Calculated properties

amorphous InGaZnO4 cooled from the melt at 270 K/ps, O atom (bonded to 2 Ga and 2 Zn at 1.89 to 2.15 Å), non-defective cell, melt-quench realization 7 by r2SCAN with semicore states (remark: such values missed their lab check; a learned potential made the glass) → ¹⁷O QCC (C_Q) -2.41 MHz